First-principles data

Compound, Space group, Method, Result
La2NiGaC, No. 123, HSE06 hybrid DFT, shear modulus (Hill average) 37.40 GPa; Young's modulus (Hill average) 97.87 GPa; elastic constant C11 137.8 GPa; elastic constant C12 48.98 GPa; elastic constant C13 44.81 GPa; elastic constant C33 229.6 GPa
Mo4Ir3Pt, No. 42, SevenNet-l3i5 (machine-learned potential), shear modulus (Hill average) 84.85 GPa; Young's modulus (Hill average) 232.8 GPa; Poisson's ratio (Hill average) 0.372; longitudinal speed of sound in a polycrystal 5.124 km/s; transverse speed of sound in a polycrystal 2.315 km/s; elastic Debye temperature 314.1 K
LuWN3, No. 11, PET-OMAD-S (machine-learned potential), shear modulus (Hill average) 36.77 GPa; Young's modulus (Hill average) 92.49 GPa; Poisson's ratio (Hill average) 0.258; longitudinal speed of sound in a polycrystal 3.468 km/s; transverse speed of sound in a polycrystal 1.981 km/s; elastic Debye temperature 270.6 K
ZnCd2O3, No. 36, GGA-PBEsol, shear modulus (Hill average) 22.40 GPa; Young's modulus (Hill average) 63.14 GPa; highest zone-centre vibration of the computed cell 512.4 cm⁻¹; energy of mixing from ZnO and CdO in the P63mc structure 0.145 meV/atom; Poisson's ratio (Hill average) 0.410; longitudinal speed of sound in a polycrystal 4.754 km/s